crystal & case & method & nearest-neighbour Mn–Al spacing (minimum) [Å] & nearest-neighbour Mn–Sc spacing (minimum) [Å] & Q_Bader of solute Mn [e] & expansion normal to the boundary relative to the clean boundary [Å] & moment on the Mn solute atom [Bohr magnetons] \\
\hline
Mn_Al substitutional defect at the Σ3 (112)/[1-10] symmetric tilt GB in L1₂ Al3Sc & solute coverage 1.22 atoms/nm² & r²SCAN & 2.76 & 2.89 & -0.07 & -0.03 & 3.82 \\